{"formula": "lanthanum gold oxide LaAu₃O₆", "sg": "C2/c", "xc": "r²SCAN", "bulk elastic modulus [GPa]": 100}
{"formula": "hafnium vanadium oxide HfV₄O₆", "sg": "Pnma", "xc": "r²SCAN+U", "bulk elastic modulus [GPa]": 165}
{"formula": "CaNiFeO(PO4)2", "sg": "Pnma", "xc": "r²SCAN+U", "bulk elastic modulus [GPa]": 101}
{"formula": "LaSb₃Se₆", "sg": "P2₁/m", "xc": "r²SCAN+rVV10", "bulk elastic modulus [GPa]": 31}